[r2SCAN+U shifted to the HSE06 gap] Ba2CoWO6 (Fm-3m): static refractive index n(0) = 2.18, high-frequency dielectric constant = 4.75, index of refraction at 589 nm = 2.25, Abbe coefficient = 22, lowest photon energy with direct absorption coefficient α_dir ≥ 1 μm⁻¹ = 3.86 eV, calculated absorption onset energy minus bandgap = 0.40 eV
[r2SCAN+rVV10 shifted to the HSE06 gap] cesium zinc antimonide (Cs₄ZnSb₂) (R3̄m, no. 166): static refractive index n(0) = 2.33, high-frequency dielectric constant = 5.43, index of refraction at 589 nm = 2.95, long-wavelength birefringence = 0.419, birefringence at 589 nm = 0.880, lowest photon energy with direct absorption coefficient α_dir ≥ 1 μm⁻¹ = 2.09 eV
[r2SCAN+rVV10 shifted to the HSE06 gap] C₆H₆Br₂O₃ (C2/c, no. 15): static refractive index n(0) = 1.78, high-frequency dielectric constant = 3.19, index of refraction at 589 nm = 1.83, long-wavelength birefringence = 0.185, birefringence at 589 nm = 0.206, Abbe coefficient = 23
[r2SCAN+U+rVV10 shifted to the HSE06 gap] cesium vanadium chloride (CsVCl₃) (P6₃/mmc, no. 194): static refractive index n(0) = 1.76, high-frequency dielectric constant = 3.10, index of refraction at 589 nm = 1.79, long-wavelength birefringence = 0.053, birefringence at 589 nm = 0.061, Abbe coefficient = 42
[r2SCAN+rVV10 shifted to the HSE06 gap] Np₂Na₃SbTe₆ (C2/m, no. 12): static refractive index n(0) = 2.96, high-frequency dielectric constant = 8.74, index of refraction at 589 nm = 3.82, long-wavelength birefringence = 0.354, birefringence at 589 nm = 1.261, lowest photon energy with direct absorption coefficient α_dir ≥ 1 μm⁻¹ = 1.98 eV
[r2SCAN shifted to the HSE06 gap + SOC] LiAt (P63mc): static refractive index n(0) = 1.95, high-frequency dielectric constant = 3.79, index of refraction at 589 nm = 2.03, long-wavelength birefringence = 0.009, birefringence at 589 nm = 0.011, Abbe coefficient = 15
[r2SCAN+rVV10 shifted to the HSE06 gap] intermetallic CsKLiBi (R3m, no. 160): static refractive index n(0) = 2.86, high-frequency dielectric constant = 8.16, index of refraction at 589 nm = 3.19, long-wavelength birefringence = 0.128, birefringence at 589 nm = 0.591, lowest photon energy with direct absorption coefficient α_dir ≥ 1 μm⁻¹ = 0.53 eV
[r2SCAN shifted to the HSE06 gap] SrZrV2O8 (P-3m1): static refractive index n(0) = 1.95, high-frequency dielectric constant = 3.79, index of refraction at 589 nm = 2.00, long-wavelength birefringence = 0.079, birefringence at 589 nm = 0.078, Abbe coefficient = 25